Simulation summary

| formula | symmetry | system | theory | remark | result |
|---|---|---|---|---|---|
| W3SiN5 | P321 | - | DFT-r2SCAN | - | density 11.10 g/cm³; energy above competing phases 40 meV/atom; cohesive energy 6.54 eV/atom; states at Fermi level 0.10 per eV per atom |
| VMoC2 | R-3m | - | DFT-r2SCAN | - | largest atomic moment 0.58 μB; magnetisation 0.03 T; size of the spin polarisation at Fermi level 15 % |
| InAlO3 | P21/c | - | r2SCAN+rVV10 | - | volume 10 Å³/atom |
| AgIrS2 | P21/m | - | GW (G0W0@r2SCAN) | - | computed band gap 1.5 eV |
| LaYMn2As2Te2 | Pmm2 | (110) surface | r2SCAN+rVV10 | - | surface energy 1.2 J/m2 |
| YRuBO5 | P-1 | - | DFT-r2SCAN | not an altermagnet, but too close in energy to one to be ranked | spin polarisation of a current along its best direction 0.00 %; largest altermagnetic splitting 0.00 eV; mean altermagnetic splitting 0.000 eV |
| Sc4MnCo6Si | P-3m1 | (10-10) surface | r2SCAN+rVV10 | - | surface energy 2.2 J/m2 |
| Sr3Cu2O4 | Cmcm | - | DFT-r2SCAN | - | volume 15 Å³/atom |
| Y2BeSi3 | P6/mmm | - | DFT-r2SCAN | - | shear modulus 76.9 GPa; Young's modulus 184 GPa |
| MgZn2GaN3 | P63mc | - | DFT-HSE06 | - | computed band gap 1.4 eV |
| Ca2NI | R-3m | - | DFT-HSE06 | - | computed least direct gap 3.46 eV |
| HgMnS2 | R3m | - | DFT-r2SCAN | - | lead of parallel spins over the best other order -81 meV per magnetic atom |
| TaW2 | Fd-3m | - | DFT-r2SCAN | - | net magnetic moment 0.0 μB/atom |
| NiSi2S5 | I212121 | - | r2SCAN+rVV10 | - | formation energy -0.6 eV/atom |
| Co4Sn5 | Fmmm | - | DFT-r2SCAN | - | density 8.77 g/cm³; energy above competing phases 85 meV/atom; cohesive energy 3.83 eV/atom; states at Fermi level 0.39 per eV per atom |
| Fe2AlC | P63/mmc | - | DFT-r2SCAN | - | volume 11 Å³/atom |